DFT results

According to rev-vdW-DF2, a 6-layer stack of BN in Ab Bc Ab Ca Bc Ca stacking (sites lettered from the bottom, anions in capitals) (remark: not checked against measurements) has a vertical distance between the adjacent surface atomic planes of layers 1 and 2, counted from the bottom of 3.272 Å, a vertical distance between the adjacent surface atomic planes of layers 2 and 3, counted from the bottom of 3.261 Å, a vertical distance between the adjacent surface atomic planes of layers 3 and 4, counted from the bottom of 3.260 Å, a vertical distance between the adjacent surface atomic planes of layers 4 and 5, counted from the bottom of 3.258 Å and a vertical distance between the adjacent surface atomic planes of layers 5 and 6, counted from the bottom of 3.269 Å.